DFT results

According to optB88-vdW//rev-vdW-DF2, Al(CH$_2$CHCH$_2$)(C$_2$H$_5$)(ads) → Al(C$_2$H$_5$)(ads) + CH$_2$CHCH$_2$(ads) on mixed-terminated (Al/Co) CoAl(110) (remark: the same calculation in rev-vdW-DF2 missed its lab check) has an activation barrier from the adsorbed reactant of 0.22 eV.

According to rev-vdW-DF2, CF$_3$C(O)O* dissociation to CF$_3$CO* + O* at the (111) surface of iridium (remark: this method missed its lab check) has an activation barrier from the adsorbed reactant of 1.22 eV.

According to r2SCAN+rVV10//rev-vdW-DF2, the reaction Ni(acac)2* → Ni(acac)* + acac* on Ni/Si-terminated NiSi(111) (acac: acetylacetonate) (remark: the same calculation in rev-vdW-DF2 missed its lab check; an adsorbed state has a lower form, perhaps behind a barrier; DFT didn't follow the whole path; the top lies below the separated reactants or products) has an activation barrier from the adsorbed reactant of -0.23 eV.

At the r2SCAN+rVV10//rev-vdW-DF2 level, the reaction CH3OH* → CH3* + OH* on N-terminated ε-TaN(10-11) (remark: the same calculation in rev-vdW-DF2 missed its lab check) shows an activation barrier from the adsorbed reactant of 0.97 eV and an energy of the transition state relative to the gas-phase reactant of -0.69 eV.

At the rev-vdW-DF2 level, SiH$_2$N(C(CH$_3$)(NCH$_3$))(CH$_3$)* → Me-amd* + SiH$_2$* on the Ru(10-11) surface (Me-amd: N,N'-dimethylacetamidinate) (remark: this method missed its lab check) shows an activation barrier from the adsorbed reactant of 0.57 eV.

According to r2SCAN+rVV10//rev-vdW-DF2, CH$_3$NC* dissociation to CH$_2$NC* + H* at the (0001) surface of cobalt (remark: the same calculation in rev-vdW-DF2 missed its lab check) has an activation barrier from the adsorbed reactant of 1.10 eV.

At the RPBE//rev-vdW-DF2 level, SiH$_2$F* -> SiHF* + H* on RhSi(011) with the MnP structure, Si-terminated, in the b < a < c setting (remark: the saddle is mainly another motion than the bond's breaking) shows an activation barrier from the adsorbed reactant of 0.17 eV.

According to optB88-vdW//rev-vdW-DF2, the elementary step TiI3* + * → TiI2* + I* on Al3Ti(110) with Al termination (remark: the same calculation in rev-vdW-DF2 missed its lab check) has an activation barrier from the adsorbed reactant of 0.27 eV.

At the RPBE//rev-vdW-DF2 level, the reaction SiH3SiHSiH3* → SiH3SiH* + SiH3* on Ni-terminated δ-Ni2Si(100) (axes b < a < c) (remark: a bond is so stretched that an adsorbate may be little more than its pieces; the barrier may be too low, as DFT didn't follow the whole path; only an estimate, as no saddle converged) shows an activation barrier from the adsorbed reactant of 0.56 eV.

According to RPBE//rev-vdW-DF2, the reaction Ti(NH2)(HI)I* → Ti(NH2)I* + HI* on N/Ti-terminated TiN(100) (remark: the top lies below the separated reactants or products) has an activation barrier from the adsorbed reactant of 0.13 eV.

According to r2SCAN+rVV10//rev-vdW-DF2, dissociation of adsorbed CH$_3$CH$_2$CH$_3$ into adsorbed CH$_3$CH$_2$CH$_2$ and an adsorbed H atom on Si-terminated PtSi(011) (axes b < a < c) (remark: the same calculation in rev-vdW-DF2 missed its lab check) has an activation barrier from the adsorbed reactant of 1.10 eV and an energy of the transition state relative to the gas-phase reactant of 0.75 eV.

At the r2SCAN+rVV10//rev-vdW-DF2 level, the reaction IrI* → Ir* + I* on Al/Ir-terminated IrAl(110) (remark: the same calculation in rev-vdW-DF2 missed its lab check) shows an activation barrier from the adsorbed reactant of 0.33 eV.

According to rev-vdW-DF2, the reaction Ru(acac)2(CO)2* → Ru(acac)(CO)2* + acac* on Al-terminated RuAl(100) (acac: acetylacetonate) (remark: this method missed its lab check) has an activation barrier from the adsorbed reactant of 0.48 eV and an energy of the transition state relative to the gas-phase reactant of -3.59 eV.

At the rev-vdW-DF2 level, Al(CH$_3$CH(CH$_2$)CH$_3$)(acac)* → Al(CH$_3$CH(CH$_2$)CH$_3$)* + acac* on Al/Ni-terminated NiAl(110) (acac: acetylacetonate) (remark: this method missed its lab check; DFT didn't follow the whole path) shows an activation barrier from the adsorbed reactant of 1.03 eV.

According to RPBE//rev-vdW-DF2, the reaction SiFCH3* → CH3* + SiF* on Mo(110) has an activation barrier from the adsorbed reactant of 0.37 eV.

At the r2SCAN+rVV10//rev-vdW-DF2 level, the reaction MoF6* → MoF5* + F* on Si-terminated tetragonal MoSi2(112) precovered with 16.9 Si per nm² (1.24 nm² cell) (remark: the same calculation in rev-vdW-DF2 missed its lab check on clean surfaces' barriers; the layer rearranges into a lower form than its reference; the layer has a lower arrangement that the search missed; the surface itself rearranges; counts from the reactant's rearranged layer; only an estimate, as no saddle converged; further bonds break past the saddle) shows an activation barrier from the adsorbed reactant of 0.04 eV.

According to rev-vdW-DF2, the reaction Mo((CH3)3CN)2(N(CH3)2)2(NH)* → Mo((CH3)3CN)2(N(CH3)2)(NH)* + N(CH3)2* on Mo/N-terminated β-Mo2N(001) (remark: this method missed its lab check) has an activation barrier from the adsorbed reactant of 0.42 eV.

According to rev-vdW-DF2, the reaction MeCpH* → (MeCp)* + H* on Sc/Si-terminated ScSi(010) (axes c < a < b) (MeCpH: 1-methylcyclopentadiene) (remark: this method missed its lab check) has an activation barrier from the adsorbed reactant of 0.21 eV and an energy of the transition state relative to the gas-phase reactant of -1.29 eV.

At the optB88-vdW//rev-vdW-DF2 level, the reaction SiClF3* → SiF3* + Cl* on Si-terminated C49-TiSi2(021) (axes a < c < b) (remark: the same calculation in rev-vdW-DF2 missed its lab check; the saddle is mainly another motion than the bond's breaking) shows an activation barrier from the adsorbed reactant of 0.40 eV and an energy of the transition state relative to the gas-phase reactant of 0.08 eV.

At the optB88-vdW//rev-vdW-DF2 level, PH* → H* + P* on Si-terminated NiSi$_2$(111) (remark: the same calculation in rev-vdW-DF2 missed its lab check) shows an activation barrier from the adsorbed reactant of 0.17 eV.

At the r2SCAN+rVV10//rev-vdW-DF2 level, the reaction CH2N* → HCN* + H* on Rh(111) (remark: the same calculation in rev-vdW-DF2 missed its lab check; the slab's lower magnetic state isn't used) shows an activation barrier from the adsorbed reactant of 0.84 eV.

At the optB88-vdW//rev-vdW-DF2 level, SiHOH(ads) → SiOH(ads) + H(ads) on Si-terminated tetragonal WSi$_2$(112) (remark: the same calculation in rev-vdW-DF2 missed its lab check; the barrier may be too low, as DFT didn't follow the whole path) shows an activation barrier from the adsorbed reactant of 0.68 eV.

According to RPBE//rev-vdW-DF2, W(110): cyclo[CH$_2$CH$_2$CH$_2$CH$_2$CH$_2$CH$_2$]* → cyclo[CH$_2$CH$_2$CH$_2$CH$_2$CH$_2$CH]* + H* (remark: the reactant is unbound in this method, so this means little) has an activation barrier from the adsorbed reactant of 0.92 eV.

At the RPBE//rev-vdW-DF2 level, the reaction AlClI* → AlCl* + I* on Al-terminated θ-CuAl2(001) (remark: the saddle has no imaginary mode on a rigid slab; the top lies below the separated reactants or products) shows an activation barrier from the adsorbed reactant of 0.25 eV.

At the RPBE//rev-vdW-DF2 level, the reaction Si(CH3)2(OC(CH3)(CHC(CH3)(O)))* → Si(CH3)(OC(CH3)(CHC(CH3)(O)))* + CH3* on Ni(111) shows an activation barrier from the adsorbed reactant of 0.65 eV.

At the optB88-vdW//rev-vdW-DF2 level, dissociation of adsorbed SiCl$_2$I into SiCl$_2$* and I* on Si-terminated Mo$_3$Si(110) (remark: the same calculation in rev-vdW-DF2 missed its lab check) shows an activation barrier from the adsorbed reactant of 0.10 eV.

According to optB88-vdW//rev-vdW-DF2, the splitting of CCCCC* into CCC* and C2* on the Al$_3$Ta(110) surface with aluminum as the outermost layer (remark: the same calculation in rev-vdW-DF2 missed its lab check) has an activation barrier from the adsorbed reactant of 0.89 eV.

At the r2SCAN+rVV10//rev-vdW-DF2 level, C$_2$H$_4$(a) → CH$_2$CH(a) + H(a) on Al$_3$Sc(111)-Al/Sc (remark: the same calculation in rev-vdW-DF2 missed its lab check) shows an activation barrier from the adsorbed reactant of 1.09 eV and an energy of the transition state relative to the gas-phase reactant of -0.05 eV.

According to rev-vdW-DF2, the reaction SiHI* → SiI* + H* on Si-terminated ZrSi2(021) (axes c < a < b) (remark: this method missed its lab check) has an activation barrier from the adsorbed reactant of 0.26 eV.

At the r2SCAN+rVV10//rev-vdW-DF2 level, cyclo[CH(SiCl)CHCHCHCH]* → cyclo[CH(Si)CHCHCHCH]* + Cl* on Si-terminated IrSi(011) (b < a < c) (remark: the same calculation in rev-vdW-DF2 missed its lab check; the saddle is mainly another motion than the bond's breaking) shows an activation barrier from the adsorbed reactant of 0.83 eV.

According to r2SCAN+rVV10//rev-vdW-DF2, the reaction Si(CH3)3(N(C(CH3)(NCH3))(CH3))* → Me-amd* + Si(CH3)3* on Cu(111) (Me-amd: N,N'-dimethylacetamidinate) (remark: the same calculation in rev-vdW-DF2 missed its lab check) has an activation barrier from the adsorbed reactant of 1.23 eV and an energy of the transition state relative to the gas-phase reactant of -0.04 eV.

At the RPBE//rev-vdW-DF2 level, the reaction SiH3N(C(CH3)(NCH3))(CH3)* → Me-amd* + SiH3* on Co/Si-terminated CoSi(100) (Me-amd: N,N'-dimethylacetamidinate) (remark: it probably has a faster way to split; only an estimate, as no saddle converged) shows an activation barrier from the adsorbed reactant of 0.17 eV and an energy of the transition state relative to the gas-phase reactant of -0.86 eV.